Calculated properties

At the PBEsol level, monoclinic Pb2 S1 Se1 Sn1 Te1 in Cm (remark: doubtful: the gap is so narrow that the bands may be crossed or inverted) shows a calculated energy band gap of 0.10 eV.